A two-dimensional crystal of GeRhS₆SnV was studied in optB86b-vdW (remark: doubtful), where its electron affinity equals 4.02 eV.
Within PW91, a sheet of SnPbSSe (-1.5% biaxial strain in its plane) (remark: doubtful) is found to have an electron affinity of 3.28 eV.